DFT results

trigonal ZnCd2S2Te in P3m1, No. 156, uniaxial ε_[1-100] = +1.5%, ε⊥ = 0 by Stillinger-Weber (force field) => strain energy 2.084 meV per atom, uniaxial tensile stress (negative in compression) 1.690 GPa
orthorhombic Ge4SeTe3 in Pmc21, No. 26, +3% biaxial strain parallel to (001) by rev-vdW-DF2 => strain energy 14.55 meV per atom, average in-plane stress (tensile positive) 2.663 GPa
trigonal TaVSiC3 in P3m1, No. 156, ε_[1-100] = +1%, uniaxial by CHGNet 0.3.0 (machine-learned potential) => strain energy 0.395 meV per atom, uniaxial tensile stress (negative in compression) 1.149 GPa
trigonal Al2Cr3NbC2 in P3m1, No. 156, -1% biaxial strain parallel to (0001) by HISS => strain energy 3.426 meV per atom, average in-plane stress (tensile positive) -4.728 GPa
monoclinic SnGe5SeTe5 in Cm, No. 8, ε_[001] = -3%, uniaxial by PET-OMat-S (machine-learned potential) => strain energy 3.496 meV per atom, uniaxial tensile stress (negative in compression) -1.266 GPa
orthorhombic GaPd6Zr in Amm2, No. 38, +0.5% biaxial strain parallel to (001) by PET-OMAD-S (machine-learned potential) => strain energy 0.721 meV per atom, average in-plane stress (tensile positive) 1.521 GPa
tetragonal In5P2As3 in I-4m2, No. 119, (110) biaxial strain, ε∥ = +1.6%, ε⊥ = 0 by PBEsol => strain energy 5.369 meV per atom, average in-plane stress (tensile positive) 1.949 GPa
cubic Cs6TeSO8F2 in F-43m, No. 216, -3% biaxial strain parallel to (111) by PET-OMAD-S (machine-learned potential) => strain energy 5.823 meV per atom, average in-plane stress (tensile positive) -1.368 GPa
monoclinic digallium trisulfide in Cm, No. 8, uniaxial ε_[001] = +1.6%, ε⊥ = 0 by PBEsol => strain energy 0.441 meV per atom, uniaxial tensile stress (negative in compression) 0.638 GPa
NbPt3 in I4/mmm, +2.4% biaxial strain in the (001) plane, other dimensions held by CHGNet 0.3.0 (machine-learned potential) => strain energy 24.80 meV per atom, average in-plane stress (tensile positive) 9.920 GPa
RbKBrI in P4/mmm, +1.6% biaxial strain in the (110) plane, other dimensions held by LDA => strain energy 2.655 meV per atom, average in-plane stress (tensile positive) 0.643 GPa
orthorhombic Ag3PSe4 in Pmn21, No. 31, +1.5% biaxial strain parallel to (001) by r²SCAN => strain energy 2.563 meV per atom, average in-plane stress (tensile positive) 1.151 GPa
orthorhombic Fe3Mn13 in Amm2, No. 38, +2.4% biaxial strain parallel to (100) by MEAM (force field) => strain energy 3.992 meV per atom, average in-plane stress (tensile positive) 1.885 GPa
monoclinic GaIn2TeSe2 in Cm, No. 8, ε_[100] = -3%, uniaxial by r2SCAN+D3(BJ) => strain energy 5.472 meV per atom, uniaxial tensile stress (negative in compression) -1.904 GPa
tetragonal germanium disulphide in I-42d, No. 122, +1% biaxial strain parallel to (100) by PBEsol => strain energy 0.452 meV per atom, average in-plane stress (tensile positive) 0.563 GPa
orthorhombic ZrHfBa2F12 in C222, No. 21, +1% biaxial strain parallel to (100) by PBEsol => strain energy 1.099 meV per atom, average in-plane stress (tensile positive) 1.759 GPa
triclinic In4Ag4Se5S3 in P1, No. 1, +1% biaxial strain parallel to (001) by PBEsol => strain energy 1.128 meV per atom, average in-plane stress (tensile positive) 0.724 GPa
cubic TiS2 in Fd-3m, -2.4% uniaxial strain along [001], other dimensions held by PET-MAD-S 1.6 (machine-learned potential) => strain energy 3.306 meV per atom, uniaxial tensile stress (negative in compression) -2.250 GPa
triclinic NbZnLaBaO6 in P1, No. 1, ε_[001] = -2%, uniaxial by PBEsol => strain energy 2.981 meV per atom, uniaxial tensile stress (negative in compression) -3.548 GPa
tetragonal AgPt4Sr2Sb3 in P-4m2, No. 115, ε_[001] = -1.5%, uniaxial by PET-MAD-S 1.6 (machine-learned potential) => strain energy 0.901 meV per atom, uniaxial tensile stress (negative in compression) -0.782 GPa
NiFe2Se4 in C2/m, -2.25% biaxial strain in the (001) plane, other dimensions held by PET-OMat-S (machine-learned potential) => strain energy 11.61 meV per atom, average in-plane stress (tensile positive) -5.074 GPa
monoclinic HfCa3Sr3O8 in C2/m, No. 12, ε_[001] = -2%, uniaxial by CHGNet 0.3.0 (machine-learned potential) => strain energy 2.345 meV per atom, uniaxial tensile stress (negative in compression) -2.313 GPa
Ta4Os2NiPdSn4 in I-4, +1.5% biaxial strain in the (001) plane by PET-OMat-S+D3(BJ) (machine-learned potential) => strain energy 6.501 meV per atom, average in-plane stress (tensile positive) 3.557 GPa
β-indium(II) selenide, ε_[0001] = +1%, uniaxial by rVV10 => strain energy 0.273 meV per atom, uniaxial tensile stress (negative in compression) 0.277 GPa